Simulation summary

At the PET-MAD-S 1.6 (machine-learned potential) level, Si2C (Pm) shows a heat of formation of 0.52 eV atom⁻¹.